crystal & symmetry & system & functional & remark & result \\
\hline
monoclinic ZrO2 & - & La substituting for Zr paired with Y substituting for Zr & HSE06 & - & transition level above valence band (0/-2) 1.09 eV; transition level below conduction band (0/-2) 4.12 eV \\
stannite CuZn2InS4 & I-42m & Cu vacancy & r2SCAN with HSE06 band edges & - & transition level above valence band (0/-1) 0.13 eV; transition level below conduction band (0/-1) 1.91 eV \\
defect chalcopyrite HgAl2Se4 & - & Se vacancy & r2SCAN with HSE06 band edges & - & transition level above valence band (+2/0) 1.05 eV; transition level below conduction band (+2/0) 1.36 eV; transition level above valence band (0/-1) 2.15 eV; transition level below conduction band (0/-1) 0.26 eV \\
ZrF4 & P21/c & Al substituting for Zr & HSE06 & - & transition level above valence band (0/-1) 2.32 eV; transition level below conduction band (0/-1) 5.52 eV \\
LaYZn2As2O2 & P4mm & Y vacancy & DD-RSH-CAM & - & transition level above valence band (0/-1) 0.01 eV; transition level below conduction band (0/-1) 1.77 eV; transition level above valence band (-1/-2) 0.06 eV; transition level below conduction band (-1/-2) 1.72 eV; transition level above valence band (-2/-3) 0.13 eV; transition level below conduction band (-2/-3) 1.65 eV \\
olivine-type Mg2SnS4 & - & Sn on the S site, site 8d at 0.17 0.5 0.24 & DD-RSH-CAM & - & transition level above valence band (+1/0) 2.50 eV; transition level below conduction band (+1/0) 1.38 eV \\
ordered In0.75Ga0.25P & P-43m & Mg substituting for Ga & HSE06 & - & transition level above valence band (0/-1) 0.05 eV; transition level below conduction band (0/-1) 1.52 eV \\
BiInTeS2 & P21/m & Bi vacancy & HSE06 & - & transition level above valence band (-1/-3) 0.93 eV; transition level below conduction band (-1/-3) 0.68 eV \\
ordered Hf0.5Zr0.5O2 & Cmmm & Si substituting for Zr & r2SCAN with HSE06 band edges & further charges may be stable & transition level above valence band (+1/0) 0.99 eV; transition level below conduction band (+1/0) 4.30 eV \\
Ba2TiSnO6 & Fm-3m & N substituting for O & r2SCAN with HSE06 band edges & - & transition level above valence band (+1/0) 1.37 eV; transition level below conduction band (+1/0) 3.12 eV; transition level above valence band (0/-1) 1.81 eV; transition level below conduction band (0/-1) 2.68 eV \\
Cd2OSe & I-42d & Se on the Cd site & r2SCAN with HSE06 band edges & further charges may be stable & transition level above valence band (+2/+1) 0.45 eV; transition level below conduction band (+2/+1) 0.39 eV \\
AlWO4 & C2/m & W vacancy & HSE06 & - & transition level above valence band (+2/-2) 1.37 eV; transition level below conduction band (+2/-2) 0.97 eV \\
anti-bixbyite Mg3As2 & - & O substituting for As, site 24d at 0.27 0 0.25 & DD-RSH-CAM & - & transition level above valence band (+1/0) 1.69 eV; transition level below conduction band (+1/0) 0.63 eV; transition level above valence band (0/-1) 1.85 eV; transition level below conduction band (0/-1) 0.47 eV \\
ordered CdTe0.5Se0.5 & P-4m2 & Se on the Cd site & HSE06 & further charges may be stable & transition level above valence band (+1/0) 0.17 eV; transition level below conduction band (+1/0) 1.19 eV \\
beta-Si3N4 & P63/m & B on Si's site next to Mg on Si's site & HSE06 & - & transition level above valence band (0/-2) 1.07 eV; transition level below conduction band (0/-2) 4.71 eV; transition level above valence band (-2/-3) 2.65 eV; transition level below conduction band (-2/-3) 3.13 eV \\
ordered Hf0.25Ti0.75O2 & P-1 & Hf on the Ti site, site 2i at 0.22 0.28 0.72 & DD-RSH-CAM & further charges may be stable & transition level above valence band (+2/0) 0.79 eV; transition level below conduction band (+2/0) 4.08 eV \\
orthorhombic AgInS2 & - & Sn substituting for In & DD-RSH-CAM & further charges may be stable & transition level above valence band (+1/-1) 2.01 eV; transition level below conduction band (+1/-1) 0.10 eV \\
Mg3Al2Si3O12 & Ia-3d & Mg vacancy & r2SCAN with HSE06 band edges & further charges may be stable & transition level above valence band (+2/0) 0.34 eV; transition level below conduction band (+2/0) 6.71 eV; transition level above valence band (-1/-2) 2.27 eV; transition level below conduction band (-1/-2) 4.78 eV \\
CuHg2InS4 & Pmn21 & In on the Hg site & r2SCAN with HSE06 band edges & - & transition level above valence band (+1/0) 0.72 eV; transition level below conduction band (+1/0) 0.00 eV \\
monoclinic ZnAs2 & - & C substituting for As, site 4e at 0.07 0.74 0.89 & r2SCAN with HSE06 band edges & - & transition level above valence band (0/-1) 0.07 eV; transition level below conduction band (0/-1) 0.84 eV \\
cinnabar (HgS) & - & La substituting for Hg & r2SCAN+rVV10 with HSE06 band edges & - & transition level above valence band (+1/-1) 2.02 eV; transition level below conduction band (+1/-1) 0.19 eV \\
CaSe2O5 & Pbca & interstitial Ca & HSE06 & further charges may be stable & transition level above valence band (+2/+1) 2.21 eV; transition level below conduction band (+2/+1) 2.69 eV; transition level above valence band (+1/0) 2.74 eV; transition level below conduction band (+1/0) 2.16 eV \\
wurtzite-kesterite Ag2ZnSiS4 & - & Al substituting for Si & r2SCAN with HSE06 band edges & further charges may be stable & transition level above valence band (+1/-1) 0.16 eV; transition level below conduction band (+1/-1) 2.80 eV \\
4H-SiC & - & As substituting for Si paired with P substituting for C & r²SCAN & As_Si–P_C(+2) can rearrange into a lower defect; As_Si–P_C(0) can rearrange into a lower defect & transition level above valence band (+2/0) 2.08 eV \\
Ga2Te5 & I4/m & Ga vacancy & r2SCAN+rVV10 with HSE06 band edges & - & transition level above valence band (-1/-3) 0.50 eV; transition level below conduction band (-1/-3) 1.01 eV \\
low quartz (SiO2) & - & C substituting for O paired with S substituting for O & PBE0 & the host may rearrange around C_O–S_O(+2) & transition level above valence band (+2/+1) 2.17 eV \\
BaP10 & Cmc21 & O on P's site, site 4a at 0 0.19 0.58 & HSE06 & - & transition level above valence band (+1/-1) 1.12 eV; transition level below conduction band (+1/-1) 0.82 eV \\
Si2N2O & Cmc21 & F substituting for O paired with N on the O site & r²SCAN & F_O–N_O(-2) has rearranged away from the named sites & transition level above valence band (0/-2) 3.71 eV \\
MgTeO4 & P2/c & O vacancy, site 4g at 0.24 0.12 0.59 & HSE06 & further charges may be stable & transition level above valence band (+2/+1) 1.00 eV; transition level below conduction band (+2/+1) 2.62 eV; transition level above valence band (+1/0) 1.29 eV; transition level below conduction band (+1/0) 2.33 eV \\
ordered Sn0.5Ge0.5O2 & I41md & Sb substituting for Sn & r2SCAN with HSE06 band edges & - & transition level above valence band (+1/0) 3.04 eV; transition level below conduction band (+1/0) 0.01 eV \\
monoclinic HfO2 & P21/c & Mg substituting for Hf paired with an O vacancy & PBE0 & - & transition level above valence band (0/-1) 4.83 eV; transition level above valence band (-1/-2) 5.36 eV \\
Rb6InP3S14 & C2/c & Rb vacancy, site 8f at 0.09 0.12 0.09 & r2SCAN+rVV10 with HSE06 band edges & further charges may be stable & transition level above valence band (0/-1) 0.89 eV; transition level below conduction band (0/-1) 2.17 eV \\